r²SCAN run on Si2N (space group P42/mnm) finished: volume = 22.2 A^3/atom
GGA-PBEsol run on TlBiS2 (space group R-3m), at 4 GPa (remark: without LO-TO splitting) finished: highest optical phonon frequency at Γ = 250 cm^-1
r²SCAN run on Ti-Mo compound Ti2Mo3 (space group R-3m, #166) (remark: doubtful) finished: intraband plasma frequency ω_p (E ∥ ab) = 4.147 eV
GGA-PBEsol run on MgZn2Te3 (space group P3m1) finished: single-crystal elastic constant C13 = 27.93 GPa, single-crystal elastic constant C33 = 81.97 GPa, single-crystal elastic constant C44 = 14.68 GPa, isotropic Poisson ratio (VRH) = 0.321, speed of sound (longitudinal, polycrystalline) = 3.713 km/s, isotropic aggregate V_S = 1.907 km/s